With r2SCAN+rVV10, we obtain for a surface Si atom (bonded to 3 Si, and to N of the adsorbate; level with the adsorbate-free surface's top heavy atom) beside the adsorbed product of the step Si-H* + Hf(NEtMe)4 → Si-NEtMe* + HfH(NEtMe)3 on H–Si(100)(2×1) with one Si–H bond per dimer atom (areal coverage of 0.85 per square nanometer) (remark: the product may have lower forms) a shortest Si–Si bond length of 2.36 Å, a length of the longest silicon–silicon bond of 2.41 Å and a Si(surface)-N(adsorbate) bond distance of 1.73 Å.